Within r²SCAN, CuYSe₂ (#14) is found to have a G of 36 GPa and a Young's modulus of 93 GPa. Ba2NiOsO6 (P-3m1) was studied in r²SCAN, where its G equals 51 GPa and its Young's modulus equals 136 GPa. orthorhombic NbCaO₃ was studied in r²SCAN, where its G equals 83 GPa and its Young's modulus equals 215 GPa. Hg₅TeSe₄ (#160) was studied in r2SCAN+rVV10, where its G equals 12 GPa and its Young's modulus equals 34 GPa. As₄Se₃ (#62) was studied in r2SCAN+rVV10, where its G equals 7 GPa and its Young's modulus equals 17 GPa. AlGaSb₂ (#160) was studied in r²SCAN, where its G equals 34 GPa and its Young's modulus equals 83 GPa. AlGaN₂ (#26) was studied in r²SCAN, where its G equals 122 GPa and its Young's modulus equals 306 GPa. Cu₈Li₃ (#2) was studied in r²SCAN, where its G equals 41 GPa and its Young's modulus equals 108 GPa.